Relaxed structures from a DFT study of SiH3(NMe2) adsorbed on bare Ag(111)

They can include metastable forms and reference structures, such as a clean host or a free molecule. Learned potentials proposed many of the starting structures, and made any amorphous part.

A slab (Ag64C2H9NSi), relaxed in r2SCAN+rVV10 with the first 32 atoms held:
77
Lattice="11.5303 0 0 -5.7651 9.9855 0 0 0 28" pbc="T T F"
Ag 0 1.664 5
Ag 2.883 1.664 5
Ag 5.765 1.664 5
Ag 8.648 1.664 5
Ag -1.441 4.161 5
Ag 1.441 4.161 5
Ag 4.324 4.161 5
Ag 7.206 4.161 5
Ag -2.883 6.657 5
Ag 0 6.657 5
Ag 2.883 6.657 5
Ag 5.765 6.657 5
Ag -4.324 9.153 5
Ag -1.441 9.153 5
Ag 1.441 9.153 5
Ag 4.324 9.153 5
Ag 1.441 0.832 7.354
Ag 4.324 0.832 7.354
Ag 7.206 0.832 7.354
Ag 10.089 0.832 7.354
Ag 0 3.329 7.354
Ag 2.883 3.329 7.354
Ag 5.765 3.329 7.354
Ag 8.648 3.329 7.354
Ag -1.441 5.825 7.354
Ag 1.441 5.825 7.354
Ag 4.324 5.825 7.354
Ag 7.206 5.825 7.354
Ag -2.883 8.321 7.354
Ag 0 8.321 7.354
Ag 2.883 8.321 7.354
Ag 5.765 8.321 7.354
Ag 2.855 0.014 9.68
Ag 5.74 0.017 9.682
Ag 8.626 0.014 9.682
Ag 11.506 0.013 9.683
Ag 1.415 2.512 9.687
Ag 4.299 2.511 9.689
Ag 7.18 2.511 9.691
Ag 10.065 2.512 9.688
Ag -0.026 5.018 9.719
Ag 2.858 5.005 9.684
Ag 5.74 5.009 9.687
Ag 8.623 5.005 9.686
Ag -1.455 7.498 9.707
Ag 1.404 7.498 9.707
Ag 4.301 7.507 9.68
Ag 7.179 7.507 9.68
Ag -0.027 1.671 12.02
Ag 2.856 1.676 12.033
Ag 5.736 1.684 12.038
Ag 8.617 1.677 12.032
Ag -1.49 4.164 12.024
Ag 1.433 4.163 12.023
Ag 4.304 4.176 12.032
Ag 7.17 4.177 12.035
Ag -2.933 6.674 12.005
Ag 2.877 6.673 12.003
Ag 5.737 6.676 12.036
Ag -4.353 9.17 12.03
Ag -1.474 9.189 12.011
Ag 1.417 9.188 12.01
Ag 4.298 9.17 12.03
Ag -0.027 6.678 12.108
H -1.253 4.344 14.524
H 1.205 4.34 14.506
N -0.019 6.66 14.685
H -1.233 8.381 14.71
H 1.202 8.377 14.704
H 2.083 6.845 14.775
H -2.12 6.853 14.784
Si -0.019 4.955 15.089
C -1.223 7.371 15.134
C 1.189 7.366 15.129
H -1.263 7.455 16.23
H 1.234 7.451 16.224
H -0.007 4.769 16.571

A slab (Ag64C2H9NSi), relaxed in r2SCAN+rVV10 with the first 32 atoms held:
77
Lattice="11.5303 0 0 -5.7651 9.9855 0 0 0 28" pbc="T T F"
Ag 0 1.664 5
Ag 2.883 1.664 5
Ag 5.765 1.664 5
Ag 8.648 1.664 5
Ag -1.441 4.161 5
Ag 1.441 4.161 5
Ag 4.324 4.161 5
Ag 7.206 4.161 5
Ag -2.883 6.657 5
Ag 0 6.657 5
Ag 2.883 6.657 5
Ag 5.765 6.657 5
Ag -4.324 9.153 5
Ag -1.441 9.153 5
Ag 1.441 9.153 5
Ag 4.324 9.153 5
Ag 1.441 0.832 7.354
Ag 4.324 0.832 7.354
Ag 7.206 0.832 7.354
Ag 10.089 0.832 7.354
Ag 0 3.329 7.354
Ag 2.883 3.329 7.354
Ag 5.765 3.329 7.354
Ag 8.648 3.329 7.354
Ag -1.441 5.825 7.354
Ag 1.441 5.825 7.354
Ag 4.324 5.825 7.354
Ag 7.206 5.825 7.354
Ag -2.883 8.321 7.354
Ag 0 8.321 7.354
Ag 2.883 8.321 7.354
Ag 5.765 8.321 7.354
Ag 2.856 0.016 9.683
Ag 5.74 0.014 9.687
Ag 8.62 0.016 9.685
Ag 11.509 0.016 9.681
Ag 1.418 2.508 9.681
Ag 4.297 2.509 9.681
Ag 7.181 2.513 9.69
Ag 10.064 2.511 9.688
Ag -0.027 5.008 9.686
Ag 2.857 5.021 9.707
Ag 5.742 5.006 9.682
Ag 8.621 5.008 9.69
Ag -1.466 7.504 9.687
Ag 1.424 7.5 9.719
Ag 4.287 7.498 9.707
Ag 7.182 7.507 9.681
Ag -0.026 1.681 12.035
Ag 2.854 1.68 12.03
Ag 5.733 1.686 12.034
Ag 8.62 1.689 12.034
Ag -1.476 4.173 12.034
Ag 1.403 4.16 12.004
Ag 4.309 4.164 12.01
Ag 7.179 4.177 12.038
Ag -2.916 6.675 12.034
Ag -0.052 6.663 12.024
Ag 5.756 6.669 12.01
Ag -4.351 9.171 12.03
Ag -1.479 9.176 12.019
Ag 1.411 9.196 12.024
Ag 4.306 9.189 12.003
Ag 2.86 6.672 12.106
H 0.224 6.763 14.502
H 1.437 8.902 14.505
H 3.743 4.784 14.713
N 2.846 6.69 14.684
H 4.942 6.907 14.711
H 1.977 4.769 14.786
H 4.043 8.428 14.774
C 2.869 5.294 15.135
C 4.055 7.394 15.13
Si 1.361 7.53 15.081
H 2.922 5.22 16.231
H 4.146 7.394 16.226
H 1.191 7.625 16.561

A slab (Ag64C2H9NSi), relaxed in r2SCAN+rVV10 with the first 32 atoms held:
77
Lattice="11.5303 0 0 -5.7651 9.9855 0 0 0 28" pbc="T T F"
Ag 0 1.664 5
Ag 2.883 1.664 5
Ag 5.765 1.664 5
Ag 8.648 1.664 5
Ag -1.441 4.161 5
Ag 1.441 4.161 5
Ag 4.324 4.161 5
Ag 7.206 4.161 5
Ag -2.883 6.657 5
Ag 0 6.657 5
Ag 2.883 6.657 5
Ag 5.765 6.657 5
Ag -4.324 9.153 5
Ag -1.441 9.153 5
Ag 1.441 9.153 5
Ag 4.324 9.153 5
Ag 1.441 0.832 7.354
Ag 4.324 0.832 7.354
Ag 7.206 0.832 7.354
Ag 10.089 0.832 7.354
Ag 0 3.329 7.354
Ag 2.883 3.329 7.354
Ag 5.765 3.329 7.354
Ag 8.648 3.329 7.354
Ag -1.441 5.825 7.354
Ag 1.441 5.825 7.354
Ag 4.324 5.825 7.354
Ag 7.206 5.825 7.354
Ag -2.883 8.321 7.354
Ag 0 8.321 7.354
Ag 2.883 8.321 7.354
Ag 5.765 8.321 7.354
Ag 2.854 0.016 9.685
Ag 5.739 0.014 9.689
Ag 8.625 0.014 9.684
Ag 11.505 0.014 9.688
Ag 1.416 2.509 9.685
Ag 4.298 2.51 9.691
Ag 7.181 2.51 9.689
Ag 10.064 2.507 9.684
Ag -0.024 5.015 9.7
Ag 2.858 5.006 9.688
Ag 5.738 5.008 9.689
Ag 8.621 5.007 9.686
Ag -1.461 7.501 9.7
Ag 1.413 7.502 9.698
Ag 4.3 7.505 9.684
Ag 7.179 7.505 9.686
Ag -0.025 1.675 12.031
Ag 2.853 1.68 12.037
Ag 5.736 1.683 12.037
Ag 8.619 1.677 12.029
Ag -1.472 4.168 12.011
Ag 1.42 4.164 12.026
Ag 4.297 4.175 12.037
Ag 7.172 4.173 12.028
Ag -2.923 6.672 12.021
Ag 2.87 6.671 12.02
Ag 5.736 6.673 12.034
Ag -4.354 9.17 12.033
Ag -1.478 9.183 12.022
Ag 1.42 9.181 12.02
Ag 4.298 9.169 12.033
Ag -0.028 6.672 12.057
H 0.154 6.957 14.047
H -1.908 3.784 14.443
H -3.216 5.973 14.561
C -1.505 4.038 15.443
H -0.505 3.61 15.519
Si -0.058 6.404 15.459
C -2.777 6.092 15.57
N -1.472 5.468 15.663
H 1.121 5.562 15.766
H -2.713 7.16 15.783
H 9.377 3.552 16.18
H 8.058 5.637 16.284
H -0.147 7.616 16.309

A slab (Ag64C2H9NSi), relaxed in rev-vdW-DF2 with the first 32 atoms held:
77
Lattice="11.6167 0 0 -5.8084 10.0604 0 0 0 28.21" pbc="T T F"
Ag 0 1.676 5.037
Ag 2.905 1.676 5.037
Ag 5.808 1.676 5.037
Ag 8.713 1.676 5.037
Ag -1.452 4.192 5.037
Ag 1.452 4.192 5.037
Ag 4.356 4.192 5.037
Ag 7.26 4.192 5.037
Ag -2.905 6.707 5.037
Ag 0 6.707 5.037
Ag 2.905 6.707 5.037
Ag 5.808 6.707 5.037
Ag -4.356 9.222 5.037
Ag -1.452 9.222 5.037
Ag 1.452 9.222 5.037
Ag 4.356 9.222 5.037
Ag 1.452 0.838 7.409
Ag 4.356 0.838 7.409
Ag 7.26 0.838 7.409
Ag 10.165 0.838 7.409
Ag 0 3.354 7.409
Ag 2.905 3.354 7.409
Ag 5.808 3.354 7.409
Ag 8.713 3.354 7.409
Ag -1.452 5.869 7.409
Ag 1.452 5.869 7.409
Ag 4.356 5.869 7.409
Ag 7.26 5.869 7.409
Ag -2.905 8.383 7.409
Ag 0 8.383 7.409
Ag 2.905 8.383 7.409
Ag 5.808 8.383 7.409
Ag 2.879 0.014 9.758
Ag 5.783 0.017 9.757
Ag 8.692 0.015 9.754
Ag 11.591 0.015 9.757
Ag 1.425 2.528 9.753
Ag 4.331 2.53 9.762
Ag 7.237 2.529 9.761
Ag 10.142 2.526 9.754
Ag 2.882 5.043 9.754
Ag 5.783 5.045 9.763
Ag 8.686 5.045 9.757
Ag -0.025 5.059 9.782
Ag -1.467 7.554 9.79
Ag 1.414 7.553 9.782
Ag 4.332 7.562 9.754
Ag 7.236 7.56 9.758
Ag -0.027 1.692 12.123
Ag 2.873 1.697 12.126
Ag 5.781 1.7 12.126
Ag 8.687 1.692 12.127
Ag -1.49 4.192 12.096
Ag 1.437 4.197 12.101
Ag 4.33 4.208 12.13
Ag 7.228 4.205 12.127
Ag -2.953 6.714 12.111
Ag 2.893 6.718 12.101
Ag 5.776 6.724 12.126
Ag -4.391 9.243 12.112
Ag 4.33 9.239 12.123
Ag -1.482 9.262 12.11
Ag 1.434 9.255 12.095
Ag -0.027 6.723 12.219
H -2.673 6.836 14.695
H -1.429 8.971 14.694
H -0.943 4.814 14.944
H 0.836 4.803 14.868
N -0.039 6.731 14.853
H 2.07 6.918 14.869
H 1.185 8.461 14.946
C -0.035 5.327 15.297
C 1.185 7.418 15.297
Si -1.52 7.594 15.27
H 0.02 5.244 16.401
H 1.284 7.411 16.401
H -1.671 7.683 16.762

A slab (Ag64C2H9NSi), relaxed in vdW-DF2 with the first 32 atoms held:
77
Lattice="12.2405 0 0 -6.1203 10.6006 0 0 0 29.7248" pbc="T T F"
Ag 0 1.767 5.308
Ag 3.061 1.767 5.308
Ag 6.12 1.767 5.308
Ag 9.181 1.767 5.308
Ag -1.53 4.417 5.308
Ag 1.53 4.417 5.308
Ag 4.59 4.417 5.308
Ag 7.65 4.417 5.308
Ag -3.061 7.067 5.308
Ag 0 7.067 5.308
Ag 3.061 7.067 5.308
Ag 6.12 7.067 5.308
Ag -4.59 9.717 5.308
Ag -1.53 9.717 5.308
Ag 1.53 9.717 5.308
Ag 4.59 9.717 5.308
Ag 1.53 0.883 7.807
Ag 4.59 0.883 7.807
Ag 7.65 0.883 7.807
Ag 10.71 0.883 7.807
Ag 0 3.534 7.807
Ag 3.061 3.534 7.807
Ag 6.12 3.534 7.807
Ag 9.181 3.534 7.807
Ag -1.53 6.184 7.807
Ag 1.53 6.184 7.807
Ag 4.59 6.184 7.807
Ag 7.65 6.184 7.807
Ag -3.061 8.834 7.807
Ag 0 8.834 7.807
Ag 3.061 8.834 7.807
Ag 6.12 8.834 7.807
Ag 3.048 0.005 10.284
Ag 6.113 0.008 10.283
Ag 9.175 0.005 10.284
Ag 12.231 0.005 10.29
Ag 1.52 2.653 10.282
Ag 4.581 2.656 10.292
Ag 7.642 2.655 10.292
Ag 10.704 2.651 10.284
Ag -0.009 5.319 10.312
Ag 3.055 5.303 10.28
Ag 6.11 5.305 10.292
Ag 9.169 5.304 10.283
Ag -1.529 7.949 10.315
Ag 1.51 7.949 10.312
Ag 4.583 7.958 10.283
Ag 7.64 7.958 10.284
Ag -0.004 1.768 12.803
Ag 3.053 1.77 12.806
Ag 6.115 1.775 12.805
Ag 9.177 1.768 12.804
Ag -1.547 4.406 12.773
Ag 1.538 4.407 12.774
Ag 4.586 4.419 12.808
Ag 7.64 4.418 12.805
Ag -3.086 7.063 12.777
Ag 3.071 7.064 12.775
Ag 6.113 7.071 12.806
Ag -4.598 9.722 12.798
Ag -1.538 9.742 12.775
Ag 1.532 9.735 12.776
Ag 4.587 9.719 12.803
Ag -0.01 7.072 12.892
H 0.887 5.064 15.679
H 2.173 7.155 15.686
H -2.559 7.191 15.815
H -1.282 9.27 15.824
H -0.867 5.101 15.907
N 0.064 7.011 15.872
H 1.35 8.701 15.927
C 0.073 5.565 16.213
C 1.358 7.65 16.223
Si -1.382 7.897 16.365
H 0.218 5.396 17.291
H 1.571 7.587 17.3
H -1.507 7.968 17.849
